Simulation summary

r2SCAN predicts that an O atom (bonded to 3 In and 1 Zn; 3.65 Å from the defect) at an O vacancy holding one H (charge +1; as H on metal; the missing O was bonded to 3 In and 1 Ga; nearest metals Ga at 2.0 Å, In at 2.3 Å, In at 2.4 Å, In at 2.5 Å and In at 2.9 Å) in amorphous In-Ga-Zn oxide (In:Ga:Zn = 3:1:1) (remark: such values missed their lab check; a learned potential made the glass) has a ¹⁷O NMR quadrupolar coupling parameter C_Q of 2.33 MHz and a quadrupolar asymmetry parameter η_Q of 0.83.
r2SCAN with semicore states gives an O atom (bonded to 3 In and 1 Zn at 1.99 to 2.31 Å) in amorphous multicomponent oxide with In, Ga and Zn cations in a mole ratio of 5:1:3 (defect-free, quenched sample 2) (remark: such values missed their lab check; a learned potential made the glass) a ¹⁷O NMR quadrupolar coupling parameter C_Q of 1.91 MHz.
LAK on r2SCAN geometries gives an O atom (bonded to 1 In, 1 Ga and 1 Zn at 1.82 to 2.03 Å) in a-InGaZnO₄ (low density, 4.75 g/cc) (defect-free, quenched sample 7) (remark: such values missed their lab check; a learned potential made the glass) a ¹⁷O NMR quadrupolar coupling parameter C_Q of 5.79 MHz.
HSE06 on r2SCAN geometries predicts that an O atom (bonded to 1 In and 2 Ga; 2.84 Å from the defect) at an O vacancy holding one H (charge +1; as H on metal; the missing O was bonded to 1 Ga and 2 Zn; nearest metals Ga at 1.8 Å, Zn at 1.9 Å, Zn at 2.3 Å, Zn at 2.6 Å and Ga at 3.3 Å) in amorphous multicomponent oxide with In, Ga and Zn cations in a mole ratio of 1:3:6 (remark: such values missed their lab check; a learned potential made the glass) has a ¹⁷O NMR quadrupolar coupling parameter C_Q of 5.40 MHz.